Simulation summary

According to r²SCAN+rVV10//rev-vdW-DF2, the HCOOH + F → HCOO + HF reaction with all species adsorbed on Mo(321) (remark: not checked against measurements) has a ΔE_rxn (species adsorbed separately) of 0.88 eV. According to RPBE//r²SCAN+rVV10, the reaction EtOH → C2H5O* + H* (by C-H scission; EtOH = ethanol) on Ru(0001) (clean surface) (lateral cell area: 1.01 nm²) (remark: not checked against measurements) has a ΔEr for forming the adsorbed products from the non-interacting reactants of 0.21 eV.